First-principles data

LaNiPdAs2 (I-4m2), +1.5% biaxial strain in the (110) plane, other dimensions held; hybrid DFT (HSE06); lowest ω_opt(Γ) (< 0 if imaginary) 33.30 cm^-1
Mg2Sc6N (Fm-3m); hybrid DFT (HSE06); lowest ω_opt(Γ) (< 0 if imaginary) 66.01 cm^-1